According to PBEsol, ZnCd2Se3 (I212121) has an E<sub>form</sub> of -0.49 eV atom⁻¹.
At the PBEsol level, In<sub>4</sub>SbAs<sub>5</sub> (Imm2) (remark: doubtful: the gap is so narrow that the bands may be crossed or inverted) shows a calculated E<sub>g</sub>^dir of 0.347 eV.
At the HSE06 level, Pd2In3 (P-3m1) (-0.8% biaxial strain in the (0001) plane) (remark: doubtful: the k-mesh, or the interpolation on it, may be too coarse) shows an E<sub>strained</sub> − E<sub>unstrained</sub> of 1.403 meV/atom and an avg. in-plane stress (+ = tension) of -1.368 GPa.
According to PBEsol, Y<sub>6</sub>Zn<sub>2</sub>Al<sub>3</sub>In (I4mm) has a bulk modulus K of 68 GPa.
According to PBEsol, Na<sub>2</sub>TaBiO<sub>6</sub> (R3) has an average volume per atom of 12.5 Å^3/atom.
At the rev-vdW-DF2 level, KGaSnS<sub>4</sub> (I-4) (remark: doubtful) shows a hole conductivity effective mass (directional harmonic mean) of 2.481 mₑ.
According to r²SCAN+D3(BJ), W3MoO8 (Pmm2) has a m<sub>e</sub>* of 0.62 mₑ.
According to HSE06, Ba<sub>2</sub>AuP (Fm-3m) (ε<sub>biax</sub> = -0.75% in the (111) plane) has a calculated band-gap energy of 0.98 eV.
According to r2SCAN, Cu2ThSb2 (P-3m1) (remark: without LO-TO splitting) has a highest optical phonon frequency at Γ of 200 cm⁻¹.
According to TPSS, LiScPtSn (F-43m) has a m<sub>e</sub>* of 1.49 mₑ.
At the MACE-MPA-0 (machine-learned potential) level, Nb4Cu (C2/m) (remark: without LO-TO splitting) shows a highest optical phonon frequency at Γ of 197 cm⁻¹.
According to PBEsol, KScSSe (P3m1) (remark: doubtful) has a hole conductivity effective mass (directional harmonic mean) of 0.467 mₑ.